Calculated properties

| Crystal | Symmetry | Theory | Energy relative to the wurtzite structure [meV/atom] |
|---|---|---|---|
| cadmium sulfide (CdS) | #187 | r2SCAN+rVV10 | 270.6 |